## BiInSe3 in R3m
r2SCAN results
density ρ: 6.57 g/cm^3
E_compound − E_competing phases: 14 meV/atom
energy of cohesion: 3.00 eV/atom

## tetragonal BaBeS2 in I-42d, no. 122
r2SCAN results
density ρ: 3.97 g/cm^3
E_compound − E_competing phases: 133 meV/atom
energy of cohesion: 4.63 eV/atom

## Na3ZrN2 in P-3m1
r2SCAN results
density ρ: 2.63 g/cm^3
E_compound − E_competing phases: 122 meV/atom
energy of cohesion: 3.78 eV/atom
density of states at the Fermi energy: 0.36 per eV per atom

## Cs3ZnH5 in I4/mcm
r2SCAN+rVV10 results
density ρ: 3.91 g/cm^3
E_compound − E_competing phases: -2 meV/atom
energy of cohesion: 2.09 eV/atom

## hexagonal LaMgHg in P-62m, no. 189
r2SCAN results
density ρ: 7.42 g/cm^3
energy of cohesion: 2.52 eV/atom
density of states at the Fermi energy: 0.777 per eV per atom

## YRu2RhB2 in Cmmm
r2SCAN results
density ρ: 8.81 g/cm^3
E_compound − E_competing phases: 4 meV/atom
energy of cohesion: 6.37 eV/atom
density of states at the Fermi energy: 0.52 per eV per atom

## Cs2Hg3Sn2S8 in P-1
r2SCAN+rVV10 results
density ρ: 5.19 g/cm^3
E_compound − E_competing phases: -1 meV/atom
energy of cohesion: 3.02 eV/atom
observed: density = 5.207 g/cm³ (triclinic, calculated from X-ray cell)

## L12 Pt3Ga
r2SCAN results
density ρ: 18.12 g/cm^3
E_compound − E_competing phases: 21 meV/atom
density of states at the Fermi energy: 0.71 per eV per atom